Simulation summary

Within r²SCAN, the (100) surface of Zr2NiP (space group P21/m) (ending in P over Zr) is found to have a work function of 4.06 eV.

cubic ZrW2O8 (space group P2_13) was studied in r²SCAN, where its energy above hull equals 47 meV/atom, its cohesive energy equals 6.69 eV/atom, its density equals 4.99 g/cm³ and its formation energy with spin-orbit coupling equals -2.646 eV/atom. Experimentally, ZrW2O8 (P213) has a density of 5.0345 g/cm³ (cubic, ordered, 0.3 K).

ScVCl6 (space group C2/c) was studied in HSE06, where its computed layer band gap equals 2.96 eV.

A dilute Ru solute in rock-salt TiN (space group Fm-3m) was studied in r²SCAN (remark: it replaces Ti; with a chemical potential of -2.86 eV for the replaced atom), where its heat of solution from its element equals 2.13 eV.

Within r2SCAN+rVV10 with HSE06 band edges, substitutional iodine on the selenium site (I_Se) in La10Se19 (space group P4_2/n) (lattice site 2a (0.25 0.25 0.25), growth environment most favourable for its incorporation) is found to have a formation energy with Fermi level in mid gap of 0.85 eV.

Within r²SCAN, the Ba9In4(100) surface (space group I4/m) (a half layer of Ba termination above In) is found to have a tensile surface stress averaged over directions of 0.2 N/m.

An indium-site vacancy (V_In) in Mg2InPN4 (space group Pmn2_1) (μ_i fixed by the host's decomposition phases) was studied in r2SCAN with HSE06 band edges, where its formation energy with Fermi level at valence band top (charge +3) equals 3.72 eV, its formation energy with Fermi level at valence band top (charge -1) equals 6.85 eV, its formation energy with Fermi level at valence band top (charge -2) equals 8.66 eV and its formation energy with Fermi level at valence band top (charge -3) equals 10.98 eV.

the LuTaO4(001) surface (space group I4_1/a) (2 O termination above LuTa) was studied in r²SCAN, where its computed gap at face equals 4.58 eV.